Task: estimate the HSE06's gap, shifted by Allen-Heine-Cardona theory (r²SCAN) and a learned potential's expansion (of a structure that only it relaxed) result for antifluorite beryllium carbide.
Answer: band gap at room temperature using r2SCAN phonons 1.67 eV

Q: What does HSE06's gap, shifted by Allen-Heine-Cardona theory (r²SCAN) and a learned potential's expansion (of a structure that only it relaxed) give for calcium-ferrite-type CaGa2O4 in Pnma?
A: The band gap at room temperature using r2SCAN phonons is 4.37 eV.